{"compound": "β-silicon carbide", "system": "P–vacancy complex (PSi–VC), energetically preferred configuration in each charge state", "method": "r²SCAN", "remark": "not checked against measurements", "V_rel (q = 0) [Å^3]": -1.9, "biaxial strain coefficient of the defect formation energy ((001) plane, tensile positive), lowest value over all orientations, charge state 0 [meV/%]": -5, "max. slope of formation energy vs. (001) biaxial tensile strain across orientational variants of the defect, charge 0 [meV/%]": 118, "strain derivative of the defect formation energy for uniaxial stress along [110] (tensile strain positive), charge state 0, minimum over defect orientations [meV/%]": -62, "strain derivative of the defect formation energy for uniaxial stress along [110] (tensile strain positive), charge state 0, maximum over defect orientations [meV/%]": 187}